Computed values

niobium iron arsenide (NbFeAs) in P-62m, #189 | HSE06 hybrid DFT (remark: not the ground state) | density of electronic states g(E) within roughly 0.2 eV on either side of the Fermi level: 0.364 states/eV per atom | spin polarization near the Fermi level: -1.12 % | maximum atom-resolved spin moment: 2.666 Bohr magnetons